Calculated properties

In3AlGaP5 (Cm) by revPBE (remark: doubtful: it includes the strain energy of another functional's geometry) → energy of mixing from In3Al2P5 and In3Ga2P5 in the Imm2 structure 0.459 meV/atom